single iridium adatom at a close-packed step of Pt(100)
functional: transition-state theory on RPBE with r²SCAN+rVV10's prefactor
remark: the same calculation in r2SCAN+rVV10 missed its lab check on barriers; the adatom is metastable, as it's lower once it enters or rearranges the surface; functionals disagree on its spin; the prefactor is assumed, and may be tenfold off
step-edge exchange rate per path for adatom descent at 25 °C: 28000 s⁻¹
step-edge exchange rate per path for adatom descent at 100 °C: 1.1e+06 s⁻¹
step-edge exchange rate per path for adatom descent at 250 °C: 7.3e+07 s⁻¹
step-edge exchange rate per path for adatom descent at 400 °C: 7.4e+08 s⁻¹